DFT results

ordered InSe0.25S0.75 [Pm, monoclinic] (sheared by +1.2% between the [001] and [010] axes) was studied in MS2, where its hole effective mass (harmonic mean over directions) equals 0.333 m0.
ordered InP0.5Sb0.5 [R3m, rhombohedral] was studied in PET-OMat-S (machine-learned potential) (remark: without LO-TO splitting), where its highest Γ-point phonon frequency equals 277 1/cm.